Computed values

r2SCAN meta-GGA gives cubic C4CrNb3 (Pm-3m, No. 221) (-1% biaxial strain in the (001) plane) a wavenumber of the lowest-lying optical phonon at the Brillouin zone centre (negative if imaginary) of 190.8 cm-1. DFT (PBEsol) gives K2LiScI2Br4 (I4/m) (-0.75% biaxial strain in the (110) plane) a cell volume per atom of 31 Å³/atom. r2SCAN meta-GGA predicts that tetragonal MgPt2ScY (I-4m2, No. 119) (+0.5% biaxial strain in the (001) plane) has a wavenumber of the lowest-lying optical phonon at the Brillouin zone centre (negative if imaginary) of 61.47 cm-1. r2SCAN+SOC gives hexagonal N3Ta2W (P-62c, No. 190) (on the lattice of Ta2NbN3) a D(E) averaged from about 0.4 eV below to about 0.4 eV above E_F of 0.348 states/eV per atom.